DFT results

[RPBE + harmonic transition-state theory on rescaled r2SCAN geometries and vibrations] Ti [P63/mmc], Ar migration by the interstitial mechanism, in the fastest direction, within the (001) plane (remark: not checked against measurements; most of the impurity would be trapped at vacancies, so a measured diffusivity would be lower): log10 of the diffusion coefficient in m²/s at 100 °C = -15.8, log10 of the diffusion coefficient in m²/s at 400 °C = -11.3, log10 of the diffusion coefficient in m²/s at 800 °C = -9.2, diffusion activation energy Q (from the slope of the Arrhenius plot at 400 °C) = 0.75 eV, log10 of the diffusion pre-exponential factor D0 (m²/s) at 400 °C = -5.6
[RPBE + harmonic transition-state theory on rescaled r2SCAN geometries and vibrations] an extra Br atom in amorphous TaN, mean over cells, no tunneling (remark: not checked against measurements; a saddle's energy may be too low, if the glass itself settled; a site's energy may be too low, if the glass itself settled; a most stable site has a host atom moved to another place, and a lower one may have been missed; mostly host atoms move at a saddle, so the prefactor is poor; a cell of the glass isn't fully settled; the settled glass's own saddles weren't calculated, which makes the barrier unsure; for H in metallic glasses such barriers are mostly above the measured ones; a learned potential made the glass; may be off by several orders of magnitude): log10 of the diffusion coefficient in m²/s at 25 °C = -90.4, log10 of the diffusion coefficient in m²/s at 100 °C = -73.7, log10 of the diffusion coefficient in m²/s at 400 °C = -44.1
[r2SCAN+rVV10 + harmonic transition-state theory on rescaled r2SCAN geometries and vibrations] HfB2 [P6/mmm], N migration by the interstitial mechanism, in the fastest direction, within the (001) plane (remark: not checked against measurements; a lower path may have been missed): log10 of the diffusion coefficient in m²/s at 100 °C = -23.5, log10 of the diffusion coefficient in m²/s at 400 °C = -16.2, log10 of the diffusion coefficient in m²/s at 800 °C = -12.8, diffusion activation energy Q (from the slope of the Arrhenius plot at 400 °C) = 1.21 eV, log10 of the diffusion pre-exponential factor D0 (m²/s) at 400 °C = -7.2
[PBEsol + harmonic transition-state theory on rescaled r2SCAN geometries and vibrations] Al3Ni2 [P-3m1, #164], migration of the C interstitial, in the slowest direction, along [001] (remark: not checked against measurements): log10 of the diffusion coefficient in m²/s at 100 °C = -17.5, log10 of the diffusion coefficient in m²/s at 400 °C = -12.7, log10 of the diffusion coefficient in m²/s at 800 °C = -10.4, log10 of the diffusion pre-exponential factor D0 (m²/s) at 400 °C = -6.7
[PBEsol + harmonic transition-state theory on rescaled r2SCAN geometries and vibrations] AlNi [Pm-3m, #221], migration of the He interstitial (remark: not checked against measurements; rough, as the barrier is comparable to kT; most of the impurity would be trapped at vacancies, so a measured diffusivity would be lower): log10 of the diffusion coefficient in m²/s at 100 °C = -7.3, log10 of the diffusion coefficient in m²/s at 400 °C = -7.1, log10 of the diffusion coefficient in m²/s at 800 °C = -7.0, diffusion activation energy Q (from the slope of the Arrhenius plot at 400 °C) = 0.04 eV, log10 of the diffusion pre-exponential factor D0 (m²/s) at 400 °C = -6.8
[RPBE + harmonic transition-state theory on rescaled r2SCAN geometries and vibrations] Ta2C [P-3m1], B migration by the interstitial mechanism, in the slowest direction, along [001] (remark: not checked against measurements; one saddle of the network is mostly a move of host atoms, with an assumed prefactor; a lower path may have been missed): log10 of the diffusion coefficient in m²/s at 100 °C = -54.6, log10 of the diffusion coefficient in m²/s at 400 °C = -33.0, log10 of the diffusion coefficient in m²/s at 800 °C = -23.1, diffusion activation energy Q (from the slope of the Arrhenius plot at 400 °C) = 3.57 eV, log10 of the diffusion pre-exponential factor D0 (m²/s) at 400 °C = -6.3
[r2SCAN+rVV10 + harmonic transition-state theory on rescaled r2SCAN geometries and vibrations] V2N [P-31m], O migration by the interstitial mechanism, in the fastest direction, within the (001) plane (remark: not checked against measurements; one saddle of the network is mostly a move of host atoms, with an assumed prefactor): log10 of the diffusion coefficient in m²/s at 100 °C = -27.7, log10 of the diffusion coefficient in m²/s at 400 °C = -18.4, log10 of the diffusion coefficient in m²/s at 800 °C = -14.1, diffusion activation energy Q (from the slope of the Arrhenius plot at 400 °C) = 1.54 eV, log10 of the diffusion pre-exponential factor D0 (m²/s) at 400 °C = -6.9
[PBEsol + harmonic transition-state theory on rescaled r2SCAN geometries and vibrations] MoSi2 [I4/mmm, #139], migration of the B interstitial, in the slowest direction, within the (001) plane (remark: not checked against measurements; most of the impurity would be trapped at vacancies, so a measured diffusivity would be lower): log10 of the diffusion coefficient in m²/s at 100 °C = -41.9, log10 of the diffusion coefficient in m²/s at 400 °C = -25.9, log10 of the diffusion coefficient in m²/s at 800 °C = -18.4, diffusion activation energy Q (from the slope of the Arrhenius plot at 400 °C) = 2.66 eV, log10 of the diffusion pre-exponential factor D0 (m²/s) at 400 °C = -5.9
[RPBE + harmonic transition-state theory on rescaled r2SCAN geometries and vibrations] one additional F atom incorporated in an amorphous Ta36Si14N50 matrix, mean over cells, no tunneling (remark: not checked against measurements; a cell of the glass isn't fully settled; the settled glass's own saddles weren't calculated, which makes the barrier unsure; a most stable site has a host atom moved to another place, and a lower one may have been missed; for H in metallic glasses such barriers are mostly above the measured ones; a learned potential made the glass; may be off by several orders of magnitude): log10 of the diffusion coefficient in m²/s at 25 °C = -50.9, log10 of the diffusion coefficient in m²/s at 100 °C = -42.0, log10 of the diffusion coefficient in m²/s at 400 °C = -26.3
[r2SCAN + harmonic transition-state theory] Ta4N5 [I4/m, #87], migration of the F interstitial, on the way F takes a site of N and pushes that atom out, in the slowest direction, within the (001) plane (remark: not checked against measurements; the barrier for three-dimensional diffusion is at rougher settings; one hop wasn't confirmed by a DFT saddle, so a barrier may be higher; most of the impurity would be trapped at vacancies, so a measured diffusivity would be lower): log10 of the diffusion coefficient in m²/s at 100 °C = -55.0, log10 of the diffusion coefficient in m²/s at 400 °C = -33.6, log10 of the diffusion coefficient in m²/s at 800 °C = -23.6, diffusion activation energy Q (from the slope of the Arrhenius plot at 400 °C) = 3.56 eV, log10 of the diffusion pre-exponential factor D0 (m²/s) at 400 °C = -7.0
[r2SCAN + harmonic transition-state theory] TiSi [Pnma, #62], migration of the I interstitial, at rest I takes a site of Si and pushes that atom out, in the slowest direction, along [010] (remark: not checked against measurements; the lowest interstitial has a host atom off its site, which may take a high barrier to reach; in the undisturbed crystal it would dissolve less, bind to vacancies much more strongly and perhaps move faster; the small cell strains the interstitial, raising its energy; the small cell strains the saddle, raising its energy; one saddle of the network is mostly a move of host atoms, with an assumed prefactor; most of the impurity would be trapped at vacancies, so a measured diffusivity would be lower): log10 of the diffusion coefficient in m²/s at 100 °C = -41.9, log10 of the diffusion coefficient in m²/s at 400 °C = -26.3, log10 of the diffusion coefficient in m²/s at 800 °C = -19.2, diffusion activation energy Q (from the slope of the Arrhenius plot at 400 °C) = 2.58 eV, log10 of the diffusion pre-exponential factor D0 (m²/s) at 400 °C = -7.1
[RPBE + harmonic transition-state theory on rescaled r2SCAN geometries and vibrations] one additional F atom incorporated in an amorphous W2C matrix, mean over cells, no tunneling (remark: not checked against measurements; the glass itself settled at a site, which makes this unsure; a most stable site has a host atom moved to another place, and a lower one may have been missed; the search's rougher settings may have chosen the wrong site or path; the chain of hops may not join up in DFT; an unconverged hop may be higher; for H in metallic glasses such barriers are mostly above the measured ones; a learned potential made the glass; may be off by several orders of magnitude): log10 of the diffusion coefficient in m²/s at 25 °C = -52.6, log10 of the diffusion coefficient in m²/s at 100 °C = -43.4, log10 of the diffusion coefficient in m²/s at 400 °C = -27.1